Simulation summary

Task: estimate the r2SCAN+rVV10 with dielectric-dependent hybrid r2SCAN band edges result for an InP(110)/AlSb(110) stack.
Answer: valence band offset E_v(InP) − E_v(AlSb) -0.70 eV

Task: estimate the r2SCAN+rVV10 with HSE06 band edges result for an InP(100)/SrTiO₃(100) stack.
Answer: valence band offset E_v(InP) − E_v(SrTiO₃) 2.63 eV and conduction band offset E_c(InP) − E_c(SrTiO₃) 0.68 eV

Q: What does r2SCAN+rVV10 with HSE06 band edges give for a Ca₄Bi₂O(001)/ZnO(101̄0) stack?
A: The valence band offset E_v(Ca₄Bi₂O) − E_v(ZnO) is 3.09 eV and the conduction band offset E_c(Ca₄Bi₂O) − E_c(ZnO) is 1.50 eV.

Task: estimate the r2SCAN+rVV10 result for a Ge(110)/Ga₂AsP(100) [zincblende (110)] stack, coincidence cell 3 (remark: this method missed its lab check).
Answer: valence band offset E_v(Ge) − E_v(Ga₂AsP) 0.71 eV and conduction band offset E_c(Ge) − E_c(Ga₂AsP) -0.31 eV

Q: What does r2SCAN+rVV10 with HSE06 band edges give for a Mg₂Si(110)/AgAlTe₂(101) stack?
A: The valence band offset E_v(Mg₂Si) − E_v(AgAlTe₂) is 0.64 eV and the conduction band offset E_c(Mg₂Si) − E_c(AgAlTe₂) is -0.79 eV.

Task: estimate the r2SCAN+rVV10 with HSE06 band edges result for a CaGa₄O₇(201̄)/GeSe(100) stack.
Answer: valence band offset E_v(CaGa₄O₇) − E_v(GeSe) -2.73 eV and conduction band offset E_c(CaGa₄O₇) − E_c(GeSe) 0.42 eV

Task: estimate the r2SCAN+rVV10 with HSE06 band edges result for an YVO₄(100)/SrCuAs(0001) stack.
Answer: valence band offset E_v(YVO₄) − E_v(SrCuAs) -4.30 eV and conduction band offset E_c(YVO₄) − E_c(SrCuAs) -0.37 eV

Task: estimate the r2SCAN+rVV10 with HSE06 band edges result for a SnS(100)/MgI₂(0001) stack.
Answer: valence band offset E_v(SnS) − E_v(MgI₂) 2.05 eV and conduction band offset E_c(SnS) − E_c(MgI₂) -0.86 eV

Q: What does r2SCAN+rVV10 with HSE06 band edges give for I-42d CuBS2(101) on Cmcm MgTi2O5(110)?
A: The valence band offset E_v(CuBS₂) − E_v(MgTi₂O₅) is 2.79 eV and the conduction band offset E_c(CuBS₂) − E_c(MgTi₂O₅) is 1.08 eV.

Q: What does r2SCAN+rVV10 with HSE06 band edges give for a monoclinic Al₂O₃(100)/DyCl₃(001) stack (remark: 4f levels left out)?
A: The valence band offset E_v(Al₂O₃) − E_v(DyCl₃) is 0.84 eV and the conduction band offset E_c(Al₂O₃) − E_c(DyCl₃) is 2.70 eV.

Q: What does r2SCAN+rVV10 with HSE06 band edges give for a Dy₂O₃(110)/MgS(100) stack (remark: 4f levels left out)?
A: The valence band offset E_v(Dy₂O₃) − E_v(MgS) is -2.02 eV and the conduction band offset E_c(Dy₂O₃) − E_c(MgS) is -0.36 eV.

Task: estimate the r2SCAN+rVV10 with dielectric-dependent hybrid r2SCAN band edges result for I-42d AgInS2(110) on I-42d CuGaSe2(110) (remark: not checked against measurements).
Answer: valence band offset E_v(AgInS₂) − E_v(CuGaSe₂) -0.85 eV and conduction band offset E_c(AgInS₂) − E_c(CuGaSe₂) -0.41 eV

Q: What does r2SCAN+rVV10 with dielectric-dependent hybrid r2SCAN band edges give for Fd-3m Si(110) on F-43m AlP(110)?
A: The valence band offset E_v(Si) − E_v(AlP) is 1.27 eV.
In experiments on the interface of AlP with Si, the valence band offset is 1.35 eV (Si's edge is the higher).

Q: What does r2SCAN+rVV10 with HSE06 band edges give for a rhombohedral MoS₂(0001)/YScO₃(110) stack?
A: The valence band offset E_v(MoS₂) − E_v(YScO₃) is 0.48 eV and the conduction band offset E_c(MoS₂) − E_c(YScO₃) is -4.41 eV.

Task: estimate the r2SCAN+rVV10 with HSE06 band edges result for a NaLuS₂(101̄4)/CaCN₂(011̄2) stack.
Answer: valence band offset E_v(NaLuS₂) − E_v(CaCN₂) 0.37 eV and conduction band offset E_c(NaLuS₂) − E_c(CaCN₂) -1.24 eV

Q: What does r2SCAN+rVV10 with HSE06 band edges give for a Ba₅Sb₄(100)/ScNiBi(100) stack?
A: The valence band offset E_v(Ba₅Sb₄) − E_v(ScNiBi) is -0.41 eV and the conduction band offset E_c(Ba₅Sb₄) − E_c(ScNiBi) is 0.10 eV.

Task: estimate the r2SCAN+rVV10 with HSE06 band edges result for an Ag₂SiS₃(101̄)/trigonal La₂O₃(0001) stack.
Answer: valence band offset E_v(Ag₂SiS₃) − E_v(La₂O₃) 0.89 eV and conduction band offset E_c(Ag₂SiS₃) − E_c(La₂O₃) -1.88 eV

Task: estimate the r2SCAN+rVV10 with HSE06 band edges result for a CuAlSe₂(101)/AgGaS₂(101) stack (remark: not checked against measurements).
Answer: valence band offset E_v(CuAlSe₂) − E_v(AgGaS₂) 0.56 eV and conduction band offset E_c(CuAlSe₂) − E_c(AgGaS₂) 0.60 eV

Task: estimate the r2SCAN+rVV10 with HSE06 band edges result for a Cu₂CdSnTe₄(101)/tetragonal ZrO₂(101) stack.
Answer: valence band offset E_v(Cu₂CdSnTe₄) − E_v(ZrO₂) 4.00 eV and conduction band offset E_c(Cu₂CdSnTe₄) − E_c(ZrO₂) -1.18 eV

Q: What does r2SCAN+rVV10 with HSE06 band edges give for a TiO₂(100) (P4₂/mnm)/BaZrO₃(100) stack?
A: The valence band offset E_v(TiO₂) − E_v(BaZrO₃) is -0.39 eV and the conduction band offset E_c(TiO₂) − E_c(BaZrO₃) is -1.69 eV.

Q: What does r2SCAN+rVV10 with HSE06 band edges give for Fm-3m BaF2(110) on P42/mnm TiO2(110)?
A: The valence band offset E_v(BaF₂) − E_v(TiO₂) is -1.65 eV and the conduction band offset E_c(BaF₂) − E_c(TiO₂) is 3.81 eV.

Task: estimate the r2SCAN+rVV10 with HSE06 band edges result for P2/c ScNbO4(010) on P42/mnm RuIn3(001).
Answer: valence band offset E_v(ScNbO₄) − E_v(RuIn₃) -4.16 eV and conduction band offset E_c(ScNbO₄) − E_c(RuIn₃) 0.42 eV

Q: What does r2SCAN+rVV10 with HSE06 band edges give for a CuInS₂(110)/Mg₂Ge(110) stack?
A: The valence band offset E_v(CuInS₂) − E_v(Mg₂Ge) is -1.03 eV and the conduction band offset E_c(CuInS₂) − E_c(Mg₂Ge) is -0.27 eV.

Task: estimate the r2SCAN+rVV10 result for an AlSb(100)/InGaSb₂(001) [zincblende (100)] stack, coincidence cell 4 (remark: not checked against measurements).
Answer: valence band offset E_v(AlSb) − E_v(InGaSb₂) -0.55 eV and conduction band offset E_c(AlSb) − E_c(InGaSb₂) 0.85 eV

Q: What does r2SCAN+rVV10 with HSE06 band edges give for a CuAlTe₂(110)/CsCl(110) stack?
A: The valence band offset E_v(CuAlTe₂) − E_v(CsCl) is 4.40 eV and the conduction band offset E_c(CuAlTe₂) − E_c(CsCl) is -0.08 eV.

Task: estimate the r2SCAN+rVV10 with HSE06 band edges result for a Zn₃P₂(001)/cubic CdS(100) stack.
Answer: valence band offset E_v(Zn₃P₂) − E_v(CdS) 1.24 eV and conduction band offset E_c(Zn₃P₂) − E_c(CdS) 0.31 eV

Q: What does r2SCAN+rVV10 with HSE06 band edges give for a SrHfO₃(001)/InSb(110) stack?
A: The valence band offset E_v(SrHfO₃) − E_v(InSb) is -3.47 eV and the conduction band offset E_c(SrHfO₃) − E_c(InSb) is 2.18 eV.

Task: estimate the r2SCAN+rVV10 with HSE06 band edges result for P42/mnm MgF2(100) on R-3c AlF3(01-12).
Answer: valence band offset E_v(MgF₂) − E_v(AlF₃) -0.26 eV and conduction band offset E_c(MgF₂) − E_c(AlF₃) -1.37 eV

Task: estimate the r2SCAN+rVV10 with HSE06 band edges result for a Cu₂MgSiS₄(010)/Ca₂PI(0001) stack.
Answer: valence band offset E_v(Cu₂MgSiS₄) − E_v(Ca₂PI) -0.26 eV and conduction band offset E_c(Cu₂MgSiS₄) − E_c(Ca₂PI) 0.52 eV

Q: What does r2SCAN+rVV10 with HSE06 band edges give for Cm AlGa3N4(010) [wurtzite (11-20)] on Pnna BiTaO4(010)?
A: The valence band offset E_v(AlGa₃N₄) − E_v(BiTaO₄) is 1.48 eV and the conduction band offset E_c(AlGa₃N₄) − E_c(BiTaO₄) is 1.00 eV.

Task: estimate the r2SCAN+rVV10 with HSE06 band edges result for P63/mmc BN(0001) on Pn-3m SiC2N4(111).
Answer: valence band offset E_v(BN) − E_v(SiC₂N₄) -0.58 eV and conduction band offset E_c(BN) − E_c(SiC₂N₄) -0.63 eV

Q: What does HSE06 give for a CuAlTe₂(001)/cubic CdSe(100) stack, coincidence cell 2 (remark: not checked against measurements)?
A: The valence band offset E_v(CuAlTe₂) − E_v(CdSe) is 1.15 eV and the conduction band offset E_c(CuAlTe₂) − E_c(CdSe) is 1.87 eV.